{"formula": "triclinic SnCsTe2S", "sg": "#1", "xc": "PBEsol", "remark": "doubtful: the cell and its end members may not have kept one structure", "energy of mixing from CsSnS3 and CsSnTe3 in the P-1 structure [meV/atom]": 7.937}